First-principles data

formula & symmetry & method & result \\
\hline
BaIrCu2 & R3m & DFT-r2SCAN & interband ε2 (3 eV) 10; interband ε2 (5 eV) 4.8 \\
CaPd2In5 & Immm & DFT-r2SCAN & interband ε2 (0.5 eV) 41; interband ε2 (0.75 eV) 48; interband ε2 (1 eV) 51; interband ε2 (1.25 eV) 40; interband ε2 (1.5 eV) 34; interband ε2 (2 eV) 20 \\
Mn7AuN2 & P4/mmm & DFT-r2SCAN & interband ε2 (3 eV) 14; interband ε2 (5 eV) 8.5 \\
Y4Pd3Au & Pmm2 & DFT-r2SCAN & interband ε2 (0.5 eV) 44; interband ε2 (0.75 eV) 45; interband ε2 (1 eV) 30; interband ε2 (1.25 eV) 24; interband ε2 (1.5 eV) 17; interband ε2 (2 eV) 13 \\
Sc2Pt2Au & P4/mbm & DFT-r2SCAN & interband ε2 (0.5 eV) 88; interband ε2 (0.75 eV) 47; interband ε2 (1 eV) 32; interband ε2 (1.25 eV) 30; interband ε2 (1.5 eV) 18; interband ε2 (2 eV) 15 \\
Zr4Ni3Al16 & P4/mmm & DFT-r2SCAN & interband ε2 (0.5 eV) 81; interband ε2 (0.75 eV) 45; interband ε2 (1 eV) 32; interband ε2 (1.25 eV) 28; interband ε2 (1.5 eV) 25; interband ε2 (2 eV) 19 \\
NiPdGe2 & Pmc21 & DFT-r2SCAN & interband ε2 (3 eV) 14; interband ε2 (5 eV) 10 \\
Y2Pd2In & P4/mbm & DFT-r2SCAN & interband ε2 (0.5 eV) 81; interband ε2 (0.75 eV) 63; interband ε2 (1 eV) 33; interband ε2 (1.25 eV) 22; interband ε2 (1.5 eV) 15; interband ε2 (2 eV) 14 \\
MgIr2Sn & P4/mmm & DFT-r2SCAN & interband ε2 (3 eV) 14; interband ε2 (5 eV) 7.8 \\
Sc2Rh5SnSi2 & P4/mbm & DFT-r2SCAN & interband ε2 (3 eV) 14; interband ε2 (5 eV) 8.6 \\
BaMgZn3 & P42/mmc & DFT-r2SCAN & interband ε2 (0.5 eV) 91; interband ε2 (0.75 eV) 35; interband ε2 (1 eV) 25; interband ε2 (1.25 eV) 22; interband ε2 (1.5 eV) 16; interband ε2 (2 eV) 18 \\
Sc2TiIr3 & P4/mmm & DFT-r2SCAN & interband ε2 (3 eV) 17; interband ε2 (5 eV) 14 \\